Calculated properties

m-zirconium dioxide, Y-vacancy pair (Y_Zr–V_O), charge 0, spin 1/2, on the O site with 3 Zr at a mean 2.09 Å, about C1 symmetry, nucleus: Zr with 7 O at 2.06 to 2.27 Å, 3.4 Å from the atom with the most spin / HSE06 (remark: hardly checked against measurements for such a metal; much of the isotropic part may be the PAW potential's error; the isotropic part is numerically unsure by about 3 MHz; the orbital term is left out, and may be large; the isotropic part lacks core polarization) / principal ⁹¹Zr hyperfine value (smallest in size) -7.53 MHz / principal ⁹¹Zr hyperfine value (middle in size) -8.26 MHz / principal ⁹¹Zr hyperfine value (largest in size) -9.18 MHz